Computed values

F-covered amorphous SiO2 (4.1 F atoms/nm²), ligand transfer F* + SiCl(CH3)3 → Cl* + SiF(CH3)3, which hands Cl to a top Si atom (originally bonded to 3 O and 1 F), 1.45 nm² cell by HSE06-D3(BJ)//r2SCAN+rVV10 (remark: r2SCAN+rVV10 missed its lab check on barriers; one patch of a glass that a learned potential made; the surface is metastable, as it has a lower form) → intrinsic barrier from the adsorbed state 1.84 eV, TS energy relative to separated reactants 1.35 eV, transition-state energy relative to the adsorbed products 1.41 eV, overall activation energy with desorption included, taken as the largest climb from any state to a later one 1.84 eV